| crystal | symmetry | functional | result |
|---|---|---|---|
| Sc3CoZn | No. 69 | r2SCAN meta-GGA | resistivity times mean free path along worst axis 43.7 ×10⁻¹⁶ Ω m² |
| Ca2RuIr3Ga4 | P-4m2 | r2SCAN meta-GGA | formation energy -0.56 eV/atom |
| Tb3In5S12 | No. 11 | r2SCAN meta-GGA | nearest neighbours (In–S) 2.46 Å; nearest neighbours (Tb–S) 2.72 Å |
| Cs2U3PuO12 | R-3m | r2SCAN meta-GGA | site moments (Pu) 3.52 μB |
| Ba2RhOF6 | No. 9 | r2SCAN meta-GGA | bulk over shear modulus 2.17; longitudinal sound speed 4.41 km/s; transverse sound speed 2.36 km/s; mean sound speed 2.63 km/s; Debye temperature 315 K; minimum lattice thermal conductivity 0.82 W/(m K) |
| K6AgBr5 | C2/m | r2SCAN+rVV10 | energy above hull 59 meV/atom; cohesive energy 2.93 eV/atom; density 2.87 g/cm³ |
| Y2Ni3AgSi4 | No. 115 | r2SCAN meta-GGA | unscreened plasma energy of free electrons 4.97 eV; least unscreened plasma energy over polarisations 4.00 eV; lowest plasmon 17.12 eV; plasmonic quality −ε1/ε2 at 633 nm 0.04; sunlight absorbed by an opaque piece 44 %; daylight through a 10 nm film 34 % |
| ZrGeAs | No. 129 | r2SCAN meta-GGA | electrons per atom (filled shells, Zr 4d) 3.1; electrons per atom (filled shells, Ge 4s) 1.3; band centre from the Fermi level (filled shells, Ge 4s) -8.57 eV; electrons per atom (filled shells, Ge 4p) 2.8; electrons per atom (filled shells, As 4s) 1.6; band centre from the Fermi level (filled shells, As 4s) -10.53 eV |
| Sc5CO5 | C2/m | r2SCAN meta-GGA | width of hyperbolic range 0.14 eV; mean interband ε2 from 800 to 2500 nm 1.3 |
| SrBi2Cu2O4Se2 | No. 139 | r2SCAN+rVV10 | permittivity at 633 nm (ε1) 4.0; permittivity at 633 nm (ε2) 1.0 |
| DyPt2Ge2 | No. 139 | r2SCAN meta-GGA | states at the Fermi level per eV per atom of its element (Dy 5d) 0.62; states at the Fermi level per eV per atom of its element (Pt 5d) 0.42; states at the Fermi level per eV per atom of its element (Ge 4s) 0.053; states at the Fermi level per eV per atom of its element (Ge 4p) 0.30 |
| PdAu2Bi2 | No. 12 | r2SCAN meta-GGA | electrons per atom (filled shells, Bi 6p) 3.1; band centre from the Fermi level (filled shells, Bi 6p) -3.46 eV |
| Au4Zn8Ga | No. 25 | r2SCAN meta-GGA | interband ε2 (3 eV) 12; interband ε2 (5 eV) 4.1 |
| Li2NbS3 | No. 2 | HSE06 hybrid DFT | theoretical least direct gap 1.19 eV; theoretical band gap with spin-orbit coupling 1.07 eV |
| ZrTi5Fe6 | No. 65 | r2SCAN meta-GGA | resistivity times mean free path along worst axis 28.2 ×10⁻¹⁶ Ω m² |
| LaPt2Cu | No. 166 | r2SCAN meta-GGA | states at Fermi level with spin-orbit coupling 0.42 per eV per atom; cohesive energy with spin-orbit coupling 5.37 eV/atom |
| YMgRh4In2 | No. 123 | r2SCAN meta-GGA | colour CIELAB (L*) 76; colour CIELAB (a*) 4; colour CIELAB (b*) -1; colour CIELAB (C*) 4 |
| Rb4OSe | No. 70 | HSE06 hybrid DFT | theoretical least direct gap 2.40 eV; theoretical band gap with spin-orbit coupling 2.40 eV |
| SrCaNiWO6 | No. 7 | r2SCAN+U shifted to the HSE06 gap | onset of direct absorption at 1 per μm 4.52 eV; theoretical onset above band gap 0.09 eV; onset of direct absorption at 10 per μm 4.62 eV; direct absorption at 589 nm 0.00 per μm; efficiency of an ideal solar cell 0.5 μm thick by direct absorption 0.0 % |
| Ni7AlGe2 | No. 139 | r2SCAN meta-GGA | colour CIELAB (L*) 81; colour CIELAB (a*) 2; colour CIELAB (b*) 8; colour CIELAB (C*) 8 |
| UAs2O6 | C2/m | r2SCAN+SOC | valence spin splitting 0.00 meV; valence spin splitting coefficient α 0.00 eV Å; conduction spin splitting 0.00 meV; conduction spin splitting coefficient α 0.00 eV Å |
| HfTiMnIn | P4mm | r2SCAN meta-GGA | electrons per atom (filled shells, Hf 5d) 3.1; band centre from the Fermi level (filled shells, Hf 5d) -2.12 eV; electrons per atom (filled shells, Ti 3d) 2.9; band centre from the Fermi level (filled shells, Ti 3d) -1.63 eV; electrons per atom (filled shells, Mn 3d) 5.8; band centre from the Fermi level (filled shells, Mn 3d) -2.04 eV |
| SrZr2Pt2 | No. 139 | r2SCAN meta-GGA | states at Fermi level with spin-orbit coupling 0.52 per eV per atom |
| Rb2PaUO6 | No. 123 | r2SCAN meta-GGA | electrons per atom (filled shells, Rb 4p) 5.9; band centre from the valence band top (filled shells, Rb 4p) -10.55 eV; electrons per atom (filled shells, Pa 6d) 1.6; band centre from the valence band top (filled shells, Pa 6d) -4.40 eV; electrons per atom (filled shells, Pa 5f) 1.5; band centre from the valence band top (filled shells, Pa 5f) -3.26 eV |